DFT results

compound	space group	case	method	E_f [eV per atom]
Ca(SH)Br	P63mc	no spin	r²SCAN+rVV10	-1.52
CaRuO3	Pnma	-	r²SCAN	-2.08
Ti5CN4	R-3m	-	r²SCAN	-1.76
Ba4Ti3O10	Fmm2	-	r²SCAN	-3.35
HeTi6Si12	C222	no spin	r²SCAN	-0.23
tetragonal AgHg2AlS4	I-42m	-	r²SCAN+rVV10	-0.54
TaFeSi	Pnma	-	LDA	-0.68
tetragonal NbRu	P4/mmm	-	r²SCAN	-0.21
cubic Mn5Ni8Ge3	Pm-3m	-	r²SCAN	-0.27
orthorhombic SrNb2O6	Pbam	-	r²SCAN	-3.11
triclinic Ag16Cd7AuSi8O32	P1	-	r²SCAN	-1.43
tetragonal MgZr2Cu	P4mm	-	r²SCAN	-0.07
Hf12Mo4C15F	R3m	no spin	r²SCAN	-0.90
monoclinic Zn15SnSi16As16P16	C2	no spin	r²SCANh	-0.31
trigonal HfTiInN	P-3m1	-	r²SCAN+rVV10	-1.21
orthorhombic K2GeAs2	Ibam	-	r²SCAN	-0.52